Calculated properties

Q: What does DFT (LDA) give for perovskite CaTiO3 with 2 Y for Ca and 1 Ca vacancy in 8 formula units (lowest arrangement found, stress-free, space group Pm, pseudocubic axes a ≤ b ≤ c) (remark: not checked against measurements; the perovskite cell's tilts and polarity may come from its cation order; the cell is polar, so this may be a frozen ferroelectric's response; includes local shifts around the defects)?
A: The ionic polarization from formal charges is 17.2 μC/cm².

Q: What does DFT (LDA) give for rutile TiO2 with 2 Ga for Ti and 1 W for Ti in 8 formula units (lowest arrangement found, stress-free, space group C2/m, the ideal rutile cell's axes a ≤ b) (remark: not checked against measurements; functionals disagree on whether it's polar; its symmetry isn't settled; undoped rutile TiO2 comes out much too soft; includes local shifts around the defects)?
A: The ionic polarization from formal charges is 0.0 μC/cm².

Task: estimate the r2SCAN+rVV10 result for a periodic (111) heterostructure of alternating SrTiO₃ and LaAlO₃ perovskite layers (repeat unit of 3 then 1 cation planes, zero applied stress, P1 symmetry, axes a ≤ b ≤ c of the pseudocubic cell) (remark: not checked against measurements; the cell is polar, so this may be a frozen ferroelectric's response; omits the quantum motion that keeps real SrTiO3 non-polar).
Answer: ionic polarization from formal charges 4.9 μC/cm²

Task: estimate the r2SCAN+rVV10 result for rutile-structured TiO₂ with 2 aluminum substituted for titanium and 1 missing oxygen atom per 16 formula units (most stable configuration found, (101)-oriented film at 50% of the strain needed to lattice-match MoO₂, P1 symmetry, axes of the ideal rutile cell) (remark: not checked against measurements; the rutile cell can't hold a distortion that may lower it; for one orientation of the dopants; the cell is polar, so this may be a frozen ferroelectric's response; undoped rutile TiO2 comes out much too soft; includes local shifts around the defects).
Answer: ionic polarization from formal charges 7.8 μC/cm²